L10 FePd (absolute temperature 600 K) was studied in r2SCAN (remark: metallic, and in good metals electrons carry most of the heat; by PBEsol, their part is 320 W/(m K) at 300 K; the lattice part leaves out scattering by electrons, so may be too high), where its lattice thermal conductivity equals 4.0 W m⁻¹ K⁻¹, its monoisotopic lattice thermal conductivity equals 4.0 W m⁻¹ K⁻¹, its lattice contribution to the thermal conductivity with 100 nm grains equals 3.4 W m⁻¹ K⁻¹, its lattice thermal diffusivity αL equals 1.3 mm²/s, its CV per unit volume equals 2.98 MJ/(m³ K) and its heat-capacity-weighted anharmonic phonon linewidth as a percentage of frequency equals 4.9.

Within r2SCAN, AlO4V in Cmcm, orthorhombic (absolute temperature 300 K) is found to have a κph ∥ a of 25 W m⁻¹ K⁻¹, a κph ∥ b of 22 W m⁻¹ K⁻¹ and a c-axis phonon thermal conductivity kph of 20 W m⁻¹ K⁻¹.

Within r2SCAN+U, MnO3Si in P2_1/c, monoclinic (absolute temperature 300 K) is found to have a lattice thermal conductivity of 3.8 W m⁻¹ K⁻¹, a monoisotopic lattice thermal conductivity of 3.8 W m⁻¹ K⁻¹, a lattice contribution to the thermal conductivity with 100 nm grains of 2.9 W m⁻¹ K⁻¹, a lattice thermal diffusivity αL of 1.5 mm²/s, a CV per unit volume of 2.46 MJ/(m³ K) and a heat-capacity-weighted anharmonic phonon linewidth as a percentage of frequency of 2.4.

Mn2S6Te in C2/m, monoclinic (absolute temperature 300 K) was studied in r2SCAN+rVV10, where its κph ∥ a equals 5.4 W m⁻¹ K⁻¹, its κph ∥ b equals 16 W m⁻¹ K⁻¹ and its c-axis phonon thermal conductivity kph equals 5.2 W m⁻¹ K⁻¹.

Within r2SCAN+rVV10, Ba2ZnSbN in P21/m (at 300 K) is found to have a κph ∥ a of 2.0 W m⁻¹ K⁻¹, a κph ∥ b of 3.0 W m⁻¹ K⁻¹ and a c-axis phonon thermal conductivity kph of 1.6 W m⁻¹ K⁻¹.

Within r2SCAN+rVV10, SSe2Y2 in Immm, orthorhombic (absolute temperature 300 K) is found to have a lattice thermal conductivity of 8.3 W m⁻¹ K⁻¹, a monoisotopic lattice thermal conductivity of 8.4 W m⁻¹ K⁻¹, a lattice contribution to the thermal conductivity with 100 nm grains of 5.3 W m⁻¹ K⁻¹, a lattice thermal diffusivity αL of 5.8 mm²/s, a CV per unit volume of 1.43 MJ/(m³ K) and a heat-capacity-weighted anharmonic phonon linewidth as a percentage of frequency of 1.2.

Within r2SCAN, Al2Ca3O6 in I4/mmm, tetragonal (absolute temperature 300 K) is found to have a lattice thermal conductivity of 7.2 W m⁻¹ K⁻¹, a monoisotopic lattice thermal conductivity of 7.2 W m⁻¹ K⁻¹, a lattice contribution to the thermal conductivity with 100 nm grains of 6.0 W m⁻¹ K⁻¹, a lattice thermal diffusivity αL of 2.6 mm²/s, a CV per unit volume of 2.71 MJ/(m³ K) and a heat-capacity-weighted anharmonic phonon linewidth as a percentage of frequency of 2.8.

Within r2SCAN, GeSiO4 in P3121 (at 600 K) is found to have a lattice thermal conductivity of 2.9 W m⁻¹ K⁻¹, a monoisotopic lattice thermal conductivity of 2.9 W m⁻¹ K⁻¹, a lattice contribution to the thermal conductivity with 100 nm grains of 2.3 W m⁻¹ K⁻¹, a lattice thermal diffusivity αL of 1.0 mm²/s, a CV per unit volume of 2.73 MJ/(m³ K) and a heat-capacity-weighted anharmonic phonon linewidth as a percentage of frequency of 4.0.